NH2/NH-terminated β-Si3N4(0001) with 6.0 NH2 nm⁻² and 6.0 NH nm⁻², Si atom (in ClH3NSi; bonded to H, N and Cl, and to N of the surface) of the adsorbed product of the step N-SiHCl2* + NH3 → N-SiHCl(NH2)* + HCl (earlier: SiHCl3 binds at N-H and loses Cl as HCl), at a coverage of 0.67/nm² by r2SCAN ΔSCF on r2SCAN+rVV10 geometries (remark: its lab check passed, but had no case like this; the product may have lower forms) → Si 2p3/2 binding energy (referenced to the vacuum level of the adsorbate-free surface, calibrated to one measured line) 106.10 eV, Si 2p3/2 chemical shift referenced to the substrate's own Si 2p3/2 line 1.43 eV, Si 2p3/2 XPS shift due to initial-state effects, measured from the substrate's own peak 0.89 eV, screening component of the substrate-referenced silicon 2p3/2 binding-energy shift 0.54 eV